crystal & symmetry & method & result \\
\hline
Cs2NiSe4 & C2/m & HSE06 & calculated E_g^dir 1.88 eV \\
Be11C4N2 & #156 & HSE06 & calculated electronic band gap 1.46 eV \\
Mg3Fe3O8 & #44 & r2SCAN+U & net magnetization 0.29 μB per atom \\
Rb3AuGe4 & #59 & r2SCAN+rVV10 & crystal density 4.78 g/cm3; E_hull (compound itself excluded from the hull) -47 meV per atom; crystal binding energy relative to isolated atoms 3.12 eV atom⁻¹ \\